When the etch step (*Si)SiF3 + *Si-F → *Si + *Si + SiF4(g) (SiF4 leaving, with a neighbour's F; once the site has reacted with 2 F2) on Si(111), with one F on each top Si atom (1.15 nm² cell) is calculated with r2SCAN+rVV10 (remark: an adsorbed atom starts beneath the surface), the interatomic Si-F distance in the activated complex (bond made by the reaction) is 1.67 Å, the interatomic Si-F distance in the activated complex (bond cleaved by the reaction) is 2.15 Å, the Si–Si distance at the saddle point, bond broken by the reaction is 2.94 Å and the lower bound on the imaginary frequency of the first-order saddle point is 201 cm⁻¹.